Compound & System & Method & Remark & Distance of the departing oxygen atom from the attacked gallium atom [Å] & Ga···N separation of the attacked centre and the guest molecule's N [Å] & Separation between the incoming molecule's N and the transferred H [Å] & Distance of the transferred hydrogen atom from the leaving oxygen atom [Å] \\
\hline
amorphous InGaZnO4 & reaction Ga-O + NH3 → Ga-NH2 + H-O of one molecule with one Ga-O bond, at one 1.84 Å bond picked as typical, with the attacked Ga bonded to 4 O, and the leaving O to 2 Ga and 1 Zn at angles of 118° and 122° to the bond, at the transition state & r²SCAN+rVV10 & a learned potential made the glass; other bonds change too; the attacked bond doesn't fully break & 1.94 & 2.31 & 1.80 & 1.01 \\